First-principles data

Al8 Co1 Cu4 Ni1 Pt2 (space group #42) was studied in DFT-PBE, where its average bond length from Co to its 14 closest atoms equals 2.746 Å.